WHfS4 (P-6m2); r²SCAN+D3(BJ) (remark: doubtful); electronic density of states near the Fermi level (within about 0.4 eV) 0.131 states/eV per atom
HfZrW4 (F-43m); r2SCAN; electronic density of states near the Fermi level (within about 0.4 eV) 0.424 states/eV per atom
Sr3In (Fm-3m); PBE; electronic density of states near the Fermi level (within about 0.4 eV) 0.766 states/eV per atom; Hill-averaged shear modulus G_H 7.78 GPa; VRH Young's modulus 20.29 GPa; C11 21.37 GPa; C12 15.10 GPa; C44 14.05 GPa
Hf3C2N (I4/mmm), Nb substituting for Hf (next to 2 C and 4 N), 1 in 15; PBE; electronic density of states near the Fermi level (within about 0.4 eV) 0.202 states/eV per atom
intermetallic Ni4MnCu3 (#139); r2SCAN (remark: doubtful); electronic density of states near the Fermi level (within about 0.4 eV) 0.771 states/eV per atom; near-E_F spin polarization -46.00 %
Si3C2 (#166); SCAN; electronic density of states near the Fermi level (within about 0.4 eV) 0.120 states/eV per atom
VMoS3Se (#156); vdW-DF2; electronic density of states near the Fermi level (within about 0.4 eV) 0.277 states/eV per atom; near-E_F spin polarization -32.51 %; maximum local spin moment 0.834 Bohr magnetons
Co2HfSi2 (I4/mmm), Ni substituting for Co, 1 in 10; LDA; electronic density of states near the Fermi level (within about 0.4 eV) 0.575 states/eV per atom
NbSe2, neutral Nb vacancy in a sheet, under +2.4% of biaxial strain in its plane, 36-atom cell; PBE (remark: doubtful); electronic density of states near the Fermi level (within about 0.4 eV) 0.705 states/eV per atom
HfZrTi6N8 (P2/m); r²SCAN+rVV10; electronic density of states near the Fermi level (within about 0.4 eV) 0.389 states/eV per atom
ordered PdGe0.25Si0.75 (#6), -3% biaxial strain in the (010) plane, indexed on the ordered cell; PBE; electronic density of states near the Fermi level (within about 0.4 eV) 0.269 states/eV per atom
Si4C3Ge (#25); rev-vdW-DF2; electronic density of states near the Fermi level (within about 0.4 eV) 0.106 states/eV per atom
intermetallic W3Mo2Ru (#38); r2SCAN; electronic density of states near the Fermi level (within about 0.4 eV) 0.792 states/eV per atom
TaWS3Se (P3m1), Bi substituting for Se (next to 3 W), 1 in 6; r²SCAN+D3(BJ); electronic density of states near the Fermi level (within about 0.4 eV) 0.457 states/eV per atom
intermetallic Fe5Co2 (#69); PBEsol; electronic density of states near the Fermi level (within about 0.4 eV) 0.955 states/eV per atom; near-E_F spin polarization -24.07 %; maximum local spin moment 2.615 Bohr magnetons
hafnium zirconium nitride HfZr5N6 (#12), nitrogen-site fluorine (next to 2 Hf and 4 Zr), F doping level: 8.33%; PW91; electronic density of states near the Fermi level (within about 0.4 eV) 0.329 states/eV per atom